Computed values

LiAgClBr in P4/mmm, +2.4% biaxial strain in the (100) plane by PBE0@PBE -> computed E_gap 3.4 eV
Pt4S2Se3Te3 in P3m1 by PBE+D3(BJ) (remark: doubtful: it relaxed to a cell whose proportions differ from the given one's by over 8%) -> computed E_gap 0.0 eV
normal spinel MgIn2O4, at 10 GPa by PBEsol -> computed E_gap 2.2 eV
β-GaS in P63/mmc by PBE+D3(BJ) -> computed E_gap 1.6 eV; vs lab value: band gap = 2.5 eV
rhombohedral ordered Na0.5Li0.5NbO3 in R3 by optB88-vdW -> computed E_gap 3.1 eV
rhombohedral Hf4TaC5 in R-3m, +2% biaxial strain in the (10-10) plane by PBEsol -> computed E_gap 0.0 eV
rhombohedral ordered Ta0.2Nb0.8N in R-3m, at 8 GPa by r2SCAN+rVV10 -> computed E_gap 0.0 eV
Ca2ZnO3 in Immm, +1.2% biaxial strain in the (001) plane by PBE -> computed E_gap 2.6 eV
Mo3WTe8 in Imm2 by PBE0 -> computed E_gap 1.9 eV
orthorhombic ordered Al0.25In0.25Ga0.5P0.75As0.25 in Imm2 by PBEsol -> computed E_gap 0.8 eV
tetragonal Pb4CI4 in I4/mmm by r2SCAN+rVV10 -> computed E_gap 0.0 eV
beta-SbO2 by PBEsol -> computed E_gap 2.3 eV; vs lab value: SbO2 (phase not stated): optical gap = 2.95 eV (UV spectroscopy)